AlAu in P2$_{1}$/m, stoichiometric composition, β = 92° by RPBE + transition-state theory with r2SCAN vibrations (remark: the same calculation in r2SCAN missed its lab check on diffusion in compounds; a lower path may exist) → activation energy for net-transport (not tracer) diffusion of Au along the b axis at 300 °C 1.40 eV, lg D of Au parallel to b at 100 °C, mass-transport diffusivity rather than tracer diffusivity, D in cm² s⁻¹ -20.6, lg D of Au parallel to b at 300 °C, mass-transport diffusivity rather than tracer diffusivity, D in cm² s⁻¹ -14.1, lg D of Au parallel to b at 400 °C, mass-transport diffusivity rather than tracer diffusivity, D in cm² s⁻¹ -12.2